Calculated properties

When chromium dinitride (CrN<sub>2</sub>) (P6<sub>3</sub>/mmc) is calculated with DFT-PBE, the calculated E<sub>g</sub> is 0.8 eV. When AlFe<sub>3</sub>O<sub>6</sub> (R3) is calculated with DFT-HSE06, the calculated E<sub>g</sub> is 3.4 eV.